Computed values

compound, case, theory, remark, result
amorphous In-Zn-O with In:Zn = 5:1, "In atom (neighbours O at 2.00, 2.05, 2.09 and 2.13 Å; nearest metal Zn at 3.16 Å; 3.96 Å from the defect) at interstitial H (charge +1; as a hydroxyl; nearest metals In at 2.6 Å, In at 2.7 Å, In at 2.8 Å, In at 2.9 Å and In at 3.1 Å)", r²SCAN, "such values missed their lab check, which had only other elements; a learned potential made the glass", indium-115 quadrupolar coupling C_Q -259 MHz; EFG asymmetry parameter η 0.38
"amorphous multicomponent oxide with In, Ga and Zn cations in a mole ratio of 3:2:1", "In atom (bonded to 6 O; 3.51 Å from the defect) at an O vacancy holding two H (charge +2; as one H on metal and a hydroxyl; the missing O was bonded to 2 In and 2 Ga; nearest metals Ga at 1.7 Å, In at 2.3 Å, In at 2.4 Å, Ga at 2.6 Å and In at 3.5 Å)", r²SCAN, "such values missed their lab check, which had only other elements; a learned potential made the glass", indium-115 quadrupolar coupling C_Q 159 MHz; EFG asymmetry parameter η 0.53
amorphous In-Ga-O with In:Ga = 3:1, "In atom (bonded to 5 O at 2.06 to 2.27 Å), undefected host, quenched structure no. 8", HSE06 on r2SCAN geometries, "such values missed their lab check, which had only other elements; a learned potential made the glass", indium-115 quadrupolar coupling C_Q 406 MHz
amorphous In-Ga oxide (In:Ga = 1:2), "In atom (bonded to 6 O; 3.63 Å from the defect) at an O vacancy (charge +2; the missing O was bonded to 2 In and 2 Ga; nearest metals Ga at 2.3 Å, In at 2.4 Å, Ga at 2.4 Å, In at 2.4 Å and Ga at 3.3 Å)", HSE06 on r2SCAN geometries, "such values missed their lab check, which had only other elements; a learned potential made the glass", indium-115 quadrupolar coupling C_Q -341 MHz
amorphous In-Zn-O with In:Zn = 2:1, "In atom (bonded to 6 O; to 5 O without the defect; 3.51 Å from the defect) at interstitial H (charge -1; as H on metal; nearest metals Zn at 1.7 Å, In at 1.9 Å, In at 2.7 Å, In at 3.1 Å and In at 3.2 Å)", HSE06 on r2SCAN geometries, "such values missed their lab check, which had only other elements; a learned potential made the glass; usually not the lowest form at this charge", indium-115 quadrupolar coupling C_Q -208 MHz
amorphous In2O3, "In atom (bonded to 5 O; to 6 O without the defect; 2.17 Å from the defect) at an O vacancy holding one H (charge +1; as H on metal; the missing O was bonded to 3 In; nearest metals In at 2.1 Å, In at 2.2 Å, In at 2.3 Å, In at 3.1 Å and In at 3.2 Å)", HSE06 on r2SCAN geometries, "such values missed their lab check, which had only other elements; a learned potential made the glass", indium-115 quadrupolar coupling C_Q -250 MHz
amorphous In-Ga oxide (In:Ga = 2:1), "In atom (with a share of the trapped electrons; neighbours O at 2.12, 2.20 and 2.26 Å; nearest metal Ga at 2.88 Å; 1.81 Å from the defect) at an O vacancy (charge 0; the missing O was bonded to 2 In and 2 Ga; nearest metals In at 1.8 Å, Ga at 1.8 Å, In at 2.1 Å, Ga at 2.3 Å and Ga at 3.7 Å)", r²SCAN, "such values missed their lab check, which had only other elements; a learned potential made the glass", indium-115 quadrupolar coupling C_Q -339 MHz; EFG asymmetry parameter η 0.78
"amorphous multicomponent oxide with In, Ga and Zn cations in a mole ratio of 5:1:6", "In atom (bonded to 5 O; 3.51 Å from the defect) at an O vacancy holding one H (charge +1; as H on metal; the missing O was bonded to 3 In; nearest metals In at 2.1 Å, In at 2.3 Å, In at 2.5 Å, Zn at 3.4 Å and In at 3.5 Å)", r²SCAN, "such values missed their lab check, which had only other elements; a learned potential made the glass", indium-115 quadrupolar coupling C_Q -143 MHz; EFG asymmetry parameter η 0.27
"amorphous multicomponent oxide with In, Ga and Zn cations in a mole ratio of 2:1:3", "In atom (bonded to 6 O; 3.97 Å from the defect) at an O vacancy (charge +2; the missing O was bonded to 2 In and 1 Zn; nearest metals Zn at 2.4 Å, Zn at 2.6 Å, In at 2.7 Å, In at 3.0 Å and In at 3.1 Å)", HSE06 on r2SCAN geometries, "such values missed their lab check, which had only other elements; a learned potential made the glass", indium-115 quadrupolar coupling C_Q 199 MHz
"amorphous multicomponent oxide with In, Ga and Zn cations in a mole ratio of 4:1:1", "In atom (bonded to 5 O at 2.05 to 2.19 Å) (the higher in coupling of 2 such), undefected host, quenched structure no. 5", HSE06 on r2SCAN geometries, "such values missed their lab check, which had only other elements; a learned potential made the glass", indium-115 quadrupolar coupling C_Q 261 MHz
amorphous In-Ga oxide (In:Ga = 1:1), "In atom (bonded to 5 O and 1 H; to 5 O without the defect; 2.14 Å from the defect) at interstitial H (charge -1; as H on metal; nearest metals Ga at 1.8 Å, In at 2.1 Å, In at 2.3 Å, In at 3.0 Å and Ga at 3.3 Å)", LAK on r2SCAN geometries, "such values missed their lab check, which had only other elements; a learned potential made the glass; usually not the lowest form at this charge", indium-115 quadrupolar coupling C_Q -160 MHz
"amorphous multicomponent oxide with In, Ga and Zn cations in a mole ratio of 1:1:2", "In atom (bonded to 6 O; 3.40 Å from the defect) at interstitial H (charge -1; as a hydroxyl; nearest metals Zn at 2.4 Å, In at 2.6 Å, In at 2.7 Å, Ga at 2.9 Å and Zn at 2.9 Å)", LAK on r2SCAN geometries, "such values missed their lab check, which had only other elements; a learned potential made the glass; it may ionize in a larger cell; metals trap two of the electrons, and in HSE06 such forms are almost never as stable as charge +1; includes a lasting rearrangement of the glass; the sign means little, as η is near 1", indium-115 quadrupolar coupling C_Q 211 MHz